Simulation summary

- La<sub>2</sub>GaSe (space group R-3m, rhombohedral): HSE06 hybrid DFT volume 29.8 Å³/atom
- Mo2WB6 (space group R-3m): DFT (PBEsol) formation energy -0.29 eV/atom
- Mg<sub>2</sub>Pd<sub>3</sub>Si (space group R-3m, rhombohedral): SevenNet-l3i5 (machine-learned potential) volume 16.3 Å³/atom
- Ti3Ru2Zn (space group P4/mmm): DFT (PBEsol) formation energy -0.57 eV/atom